First-principles data

Crystal  Case  Theory  N-C bond length in the transition state (breaking bond) [Å]  TS imaginary mode frequency with a frozen slab (absolute value) [cm-1]  Transition-state net Bader charge of the adsorbate [e]  Zero-point energy contribution to the forward activation barrier [eV]
CH$_{3}$N(C)CH(a) → CH$_{3}$NC(a) + CH(a) on the ruthenium (0001) surface  -  rev-vdW-DF2  1.83  484  -0.81  -0.09
CH$_{3}$CH(O)CH$_{2}$N(CH$_{2}$)CH$_{2}$* → CH$_{3}$CH(O)CH$_{2}$NCH$_{2}$* + CH$_{2}$* step on the Ni-terminated (100) facet of δ-Ni$_{2}$Si, indexed with b < a < c  -  rev-vdW-DF2  2.06  397  -1.18  -0.13
reaction Me-amd* → CH3CNCH3* + CH3N* on Al-terminated RuAl(100)  Me-amd: N,N'-dimethylacetamidinate  rev-vdW-DF2  2.00  287  -2.36  -0.12
the reaction CH3C(N)NC(CH2)CH2* → CH2C(CH2)N* + CH3CN* on Cu(111)  -  rev-vdW-DF2  2.00  306  -1.08  -0.08